ScNiAl (P63/mmc, #194) by LDA (remark: doubtful: it includes the strain energy of another functional's geometry) => formation energy from the elements -0.56 eV atom⁻¹
BiSbSTeSe (Cm, #8) by HSE06+D3(BJ) => formation energy from the elements -0.29 eV atom⁻¹
AlBr2I (Cmcm, #63) by PBEsol => formation energy from the elements -0.91 eV atom⁻¹
In2Ga3AlAs6 (Pmm2, #25) by optB88-vdW (remark: doubtful: it includes the strain energy of another functional's geometry) => formation energy from the elements -0.33 eV atom⁻¹
Ca2AlVO6 (Fm-3m) by PBEsol => formation energy from the elements -2.95 eV atom⁻¹
Li3ScAs2 (P-3m1) by optB88-vdW => formation energy from the elements -1.00 eV atom⁻¹
Mo6B2Ge (P312, #149) by LAK (remark: doubtful: it includes the strain energy of another functional's geometry) => formation energy from the elements 0.22 eV atom⁻¹
InBPSb (Pmm2, #25) by PBEsol => formation energy from the elements 0.05 eV atom⁻¹